| formula | space group | system | method | remark | result |
|---|---|---|---|---|---|
| corundum (Al2O3) | - | vacancy–N defect pair (V(O)–N(O)), charge state +2, total spin 1/2, approximate point group C1 | DD-PBE0 on HSE06 geometries | - | net spin magnetization summed over all Al sites 0.02 electrons; net spin magnetization summed over all N sites 0.83 electrons; net spin magnetization summed over all O sites 0.15 electrons |
| unpassivated silicon (100) in the p(2×2) tilted-dimer structure | - | C atom (bonded to H and 2 O, and to Si of the surface) of intact adsorbed HCOOH, adsorbed at a surface density of 0.85 × 10¹⁴ per cm² | r2SCAN ΔSCF on r2SCAN+rVV10 geometries | not checked against measurements; at best metastable, as a reacted form is lower | C 1s XPS peak shift on the binding-energy scale (zero at C bonded to H and 2 O in gas-phase HCOOH) -4.28 eV; initial-state part of the C 1s shift (relative to C bonded to H and 2 O in gaseous HCOOH) -0.66 eV; final-state (screening) part of the C 1s shift (relative to C bonded to H and 2 O in gaseous HCOOH) -3.62 eV |
| amorphous multicomponent oxide with In, Ga and Zn cations in a mole ratio of 5:1:3 | - | O atom (bonded to 2 In and 2 Zn; 3.95 Å from the defect) at interstitial H (charge -1; as a hydroxyl; nearest metals Zn at 2.4 Å, Ga at 2.5 Å, In at 2.6 Å, In at 2.7 Å and In at 2.8 Å) | DFT (r2SCAN) | such values missed their lab check; a learned potential made the glass; metals trap two of the electrons, and in HSE06 such forms are almost never as stable as charge +1 | nuclear quadrupole coupling constant C_Q of ¹⁷O 3.32 MHz; EFG asymmetry parameter η 0.50 |
| electron-attachment-induced cleavage of vapor-phase YCl2 into neutral YCl and the atomic chlorine anion | - | - | PBE0-D3(BJ)//ωB97X-D3(BJ) | not checked against measurements | 0 K thermochemical threshold energy 1.58 eV |
| product complex of the gas-phase ligand exchange Rh(C2H4)2(acac) + AlH3 → RhH(C2H4)2 + AlH2(acac) | - | singlet; acac: acetylacetonate | ωB97M-V//ωB97X-D3(BJ) | not checked against measurements | enthalpy change from the free reactants at 298 K -253.3 kJ/mol |
| B1 ScAs | - | r2SCAN-relaxed structure | r2SCAN + Boltzmann transport with a constant relaxation time | this method missed its lab check on Hall coefficients for a constant mean free path; the mean Hall coefficient's sign depends on the scattering that is assumed | low-field Hall coefficient R0 at T = 295 K 4.19 ×10⁻¹⁰ m³/C |
| third transition state for cleavage of the Ti–O bond in the TiO2 cluster model TiF3-OTi(OH)3 by HF2⁻ in aqueous solution | - | 3 further explicit waters, etchant at 1 mol/L, a path on which the metal first binds the new group; at this point: H transfer | B3LYP-D4/C-PCM | - | Ti–O_LG distance (LG: leaving group) 2.079 Å; absolute value of the imaginary frequency 711 cm^-1 |
| glassy Si3N4 | - | one Ne atom, site of lowest insertion energy in one supercell, nearest atom of the unperturbed glass 2.35 Å from its center, tightest contact Ne–N 2.45 Å | r2SCAN+rVV10 | not checked against measurements; a learned potential made the glass | solution energy (relative to the free gas, negative if bound) 0.53 eV; zero-point energy correction to the solution energy 0.04 eV |
| one Ti-for-Si substitution 3.1 Å deep in PtSi(011) with Si termination | - | shortest axis b, longest axis c | rev-vdW-DF2 | this method missed its lab check on pure metals | E_f(Ti_Si) with respect to solid Ti and Si 0.01 eV; segregation energy relative to the equivalent site 5.1 Å below the surface (negative if this site is favored) -0.26 eV |
| the Σ19 (331)[1-10] symmetric tilt grain boundary in CsCl-type NiAl | - | - | r2SCAN + Landauer transport | this method missed its lab check on pure metals' clean boundaries; a lower structure may exist | resistance–area product (RA) 0.890 fΩ m²; 1 − T̄ (T̄ = mean electron transmission probability) 48.3 %; Landauer conductance per unit area 0.5423 ×10¹⁵ S/m² |
| low-density a-InGaZnO4 model with ρ = 5.24 g·cm⁻³ | - | O atom (bonded to 1 In, 1 Ga and 1 Zn; 3.32 Å from the defect) at an O vacancy holding one H (charge -1; as H on metal; the missing O was bonded to 2 In and 2 Zn; nearest metals In at 1.7 Å, Zn at 1.8 Å, In at 2.1 Å, Zn at 2.3 Å and Ga at 3.4 Å) | DFT (r2SCAN) | such values missed their lab check; a learned potential made the glass; it may ionize in a larger cell; metals trap two of the electrons, and in HSE06 such forms are almost never as stable as charge +1 | nuclear quadrupole coupling constant C_Q of ¹⁷O -4.86 MHz; EFG asymmetry parameter η 0.53 |
| the reaction CCHCHCHCC* + O* → CCCHCHCC* + OH* on Mo(111) | - | - | rev-vdW-DF2 | - | d(C–H) at the transition state for the bond being cleaved 1.38 Å; forming H-O bond distance at the TS 1.36 Å; magnitude of the TS imaginary frequency with the slab atoms held fixed 1421 cm^-1; net Bader charge of the adsorbate at the transition state -3.78 e; ZPE difference between transition state and initial state -0.19 eV |
| ordered Sc0.125Al0.875N | Cm | W dopant on a Sc site, alloy with an ordered atomic arrangement | DD-RSH-CAM | spin-orbit coupling matters here, and is left out; less sure for a partly filled d or f shell | ε(0/2−) − Ev 5.52 eV; Ec − ε(0/2−) 0.49 eV |
| monoclinic (P21/c) HfO2 with Zr on 75% of the cation sites, with the dopants filling adjacent cation planes in turn, normal to the polar phase's a axis | - | stress-free, Zr24Hf8O64 cell | hybrid DFT (HSE06) | not checked against measurements | orientationally averaged ε∞ 4.45 |
| gas-phase reaction Pb(OEt)2 → PbH(OEt) + MeCHO | - | - | transition-state theory on PBE0-D3(BJ) | not checked against measurements; the saddle lies below the separated products | log10 k∞ (s⁻¹) at 200 °C 1.5; log10 k∞ (s⁻¹) at 300 °C 3.6; log10 k∞ (s⁻¹) at 400 °C 5.0 |
| gaseous Rh(iPr-amd)(CO)2 | - | iPr-amd: N,N'-diisopropylacetamidinato | ωB97M-V//PBE0-D3(BJ) | - | ground-state spin multiplicity, M = 2S + 1 1 |